First-principles data

r²SCAN predicts that the (11-20) surface of Ga2PSb [P3m1] (6.1 Å film) has a calculated smallest direct gap of 0.819 eV.

optB86b-vdW predicts that a neutral vacancy on the Al sublattice (VAl) (site 3 of 3) in Al5Ga2P7 [Imm2, No. 44] (28 atoms per supercell) (remark: doubtful: the moment doesn't fit the electron count, so bands are partly filled on this k-mesh) has a calculated widest gap near the Fermi level of 1.066 eV and a calculated gap between filled and empty levels of 0.000 eV.

PBEsol predicts that a Pb3SSe2(010) slab [C2/c, No. 15] (12.8 Å slab) has a calculated band gap of 0.85 eV.

GW (G0W0@r2SCAN) predicts that CsNaO3Ti [Cmcm, No. 63] has a calculated widest gap near the Fermi level of 5.978 eV and a calculated gap between filled and empty levels of 5.978 eV.